Computed values

r²SCAN gives NbPdGe in I4/mmm a mass density of 9.403 g/cc, a ⟨d$_{NN}$⟩ of 2.598 Å, an a-axis length of 3.772 Å, a lattice constant c of 13.50 Å and an avg. NN distance at the Pd site (12 neighbors) of 2.762 Å.

MACE-MPA-0+D3(BJ) (machine-learned potential) gives HfS$_3$ in P2$_1$/m (applied [100]–[010] shear of +1.8%) a strain energy of 0.692 meV atom⁻¹ and a shearing stress (τ) of 0.624 GPa.